Compound  Symmetry  Case  Functional  Remark  Result  measured
TiGe2O6  C2  -  PBE  -  magnetic moment per atom 0.0 μB/atom  -
CmHfTa3C5  R3m  -  HSE06  -  largest atomic magnetic moment 6.47 μ_B; magnetisation μ0M 0.67 T; energy gain of the FM state over the most stable alternative spin configuration 7 meV per magnetic atom  -
Ba4NaB3N6  Im-3m  -  PBE  -  ρ 4.55 g cm⁻³; formation energy ΔEcp relative to the most competing phases -29 meV atom⁻¹; cohesive energy of the solid 5.20 eV/atom  density 4.61 g/cm³ (cubic, calculated from X-ray cell)
Fe4Hf3Si4  Immm  without spin polarization  PBE  -  shear modulus 104 GPa; E-modulus 263 GPa  -
Ir5Ce2B2  R-3m  -  the free ion's multiplets  -  effective paramagnetic moment μ_eff of the isolated f-electron ion at 300 K 2.6 μ_B  -
CrCu2F9  P-3c1  -  r2SCAN+U  -  atomic volume 11 A^3/atom  -
SnSrP2Se6  P21  -  r2SCAN  -  formation energy -0.7 eV/atom  -
K2PdI3Br3  R3m  -  r2SCAN  -  calculated band gap Eg 0.2 eV  -
K3NaOs2O9  P63/mmc  -  r2SCAN  the magnetic order is undecided  largest atomic magnetic moment 0.37 μ_B; magnetisation μ0M 0.11 T; absolute value of the spin polarization at EF 100 %  -
Mg2Li13Si3  P6/mmm  -  PBE  -  atomic volume 16 A^3/atom  -
UAl3C3  P63/mmc  -  r2SCAN  -  ρ 6.73 g cm⁻³; formation energy ΔEcp relative to the most competing phases -50 meV atom⁻¹; cohesive energy of the solid 5.91 eV/atom; density of states at the Fermi level 0.18 per eV per atom  -
Th2InGa2  P4/mbm  -  r2SCAN  -  atomic volume 25 A^3/atom  -
Li6PN  R-3m  -  r2SCAN+rVV10  -  magnetic moment per atom 0.0 μB/atom  -
Co2Cs2O5  R-3  -  r2SCAN  -  magnetic moment per atom 0.0 μB/atom  -
K4BeAs2  R-3m  -  HSE06  -  calculated minimum direct band gap 1.55 eV; ρ 2.17 g cm⁻³; formation energy ΔEcp relative to the most competing phases -62 meV atom⁻¹  -
Li6AsSeI  P63mc  -  r2SCAN  -  formation energy -1.1 eV/atom  -